Crystal; System; Theory; Remark; Result
rutile TiO2 codoped with 4 Ga_Ti and 4 Ta_Ti per 8 f.u.; lowest arrangement found, stress-free, space group P-421m, the ideal rutile cell's axes a ≤ b; LDA; "the same calculation in r2SCAN+rVV10 missed its lab check; undoped rutile TiO2 comes out much too soft"; "wavenumber of the soft transverse optical phonon polarised along a 99 cm-1; soft-mode frequency along the b axis 99 cm-1; c-axis soft-mode frequency 292 cm-1; proportion of the ionic dielectric response along a arising from the soft phonon 0.21; Δε_soft/ε_ion along b 0.21; soft-mode fraction of the ionic dielectric constant along c 0.28"
chlorine substituting for oxygen in amorphous InGaZnO4; at an O site originally bonded to Zn at 1.97 Å, Ga at 2.01 Å, In at 2.11 Å, In at 2.54 Å; HISS; "a learned potential made the glass; not checked against measurements; one site in one model"; "reaction energy ΔE for V_O (charge 0) + ½Cl2 → filled site (charge +1) with EF at the conduction band minimum (negative if favourable) -1.90 eV; reaction energy ΔE for V_O (charge +2) + ½Cl2 → filled site (charge +1) with EF at the conduction band minimum (negative if favourable) -2.93 eV"
CH3F adsorbed on the α-cristobalite SiO2 (101) surface (4.9 single silanols nm⁻²); coverage 0.61 per nm², intact; r2SCAN+rVV10; -; "sum of the net atomic Bader charges over the adsorbate 0.01 e; VL shift upon adsorption -0.18 eV"
conversion of cyclo[CH(SiCl2)CHCHCHCH]* to cyclo[CH(SiCl)CHCHCHCH]* + Cl* over Si-terminated t-MoSi2(112) (t = tetragonal); -; RPBE//rev-vdW-DF2; the surface itself rearranges; activation energy from the adsorbed reactant 0.86 eV
the reaction SiCl3N(C(CH3)(NCH3))(CH3)* → SiCl2N(C(CH3)(NCH3))(CH3)* + Cl* on Si-terminated NiSi2(111); -; rev-vdW-DF2; "not checked against measurements; a lower, chelated state may have been missed"; reaction energy with each species adsorbed separately -1.22 eV
amorphous mixed oxide of indium, gallium and zinc in the atomic proportions 4:2:3; "H atom (neighbours In at 2.01 Å (which has 5 O), In at 2.18 Å (5 O); nearest O at 1.86 and 2.15 Å) with the most spin in its sphere at interstitial H (charge 0; as H on metal; nearest metals In at 2.0 Å, In at 2.2 Å, Ga at 2.3 Å, In at 2.5 Å and In at 3.3 Å)"; LAK on r2SCAN geometries; "a learned potential made the glass; this form is never the stable one in HSE06"; integrated s spin density within the atom's PAW sphere 0.244 electrons
gaseous BF3(NHMe2); name: (dimethylamine)trifluoroboron; binary-encounter-Bethe (BEB) theory on Hartree-Fock orbitals with an ωB97M-V threshold; "not checked against measurements; its ionization threshold is unsure"; "Maxwellian-averaged ionization rate coefficient at an electron temperature of 2 eV 4e-17 m³/s; Maxwellian-averaged ionization rate coefficient at an electron temperature of 3 eV 5.8e-16 m³/s; Maxwellian-averaged ionization rate coefficient at an electron temperature of 5 eV 6.3e-15 m³/s; Maxwellian-averaged ionization rate coefficient at an electron temperature of 10 eV 4.9e-14 m³/s"
a regular O atom near the interface of amorphous HfO2 on amorphous InGa3Zn2O8; 0.7 Å into the amorphous InGa3Zn2O8 from interface 2, total charge +1, reaction: O-H → H on another O, sought towards the channel's middle; HISS; "one path at one site in one model; an end point may not be fully relaxed; may include a change elsewhere in the stack; the products have a lower arrangement; not checked against measurements"; "back-reaction barrier, Eb,rev 0.29 eV; EFS − EIS -0.14 eV"
electron-impact fragmentation of CoCl2(AsH3) gas into the anion CoCl2⁻ and the cation AsH3⁺; -; CCSD(T)//ωB97X-D3(BJ); not checked against measurements; thermodynamic threshold energy at 0 K 7.73 eV
reaction Hhfac* → hfac* + H* on Ir(211); Hhfac: hexafluoroacetylacetone (enol), hfac: hexafluoroacetylacetonate; optB88-vdW//rev-vdW-DF2; the same calculation in rev-vdW-DF2 missed its lab check; "activation energy from the adsorbed reactant 0.83 eV; transition-state energy referenced to the vapour-phase reactant -1.62 eV"
WCl5 adsorbed on the clean Mo(110) surface; coverage 0.89 per nm², intact; rev-vdW-DF2; at best metastable, as a reacted form is lower in r2SCAN+rVV10; shortest W(adsorbate)-Mo(surface) bond length 2.58 Å
regular Si-O bond near the interface of SiO2 on the polar faces of GaN; 1.3 Å into the amorphous SiO2 from interface 1, the Ga face, (0001), of GaN against SiO2, total charge 0, reaction: Si-O + HF → Si-F + H-O; HISS + transition-state theory with a kT/h prefactor; "one path at one site in one model; not checked against measurements"; "log10 of the forward rate constant (s⁻¹) from the ZPE-corrected barrier at 125 °C -11.2; log10 of the forward rate constant (s⁻¹) from the ZPE-corrected barrier at 400 °C -1.1; log10 k_−1 (k_−1 in s⁻¹, reverse step, ZPE-corrected) at 125 °C -16.2; log10 k_−1 (k_−1 in s⁻¹, reverse step, ZPE-corrected) at 400 °C -4.1"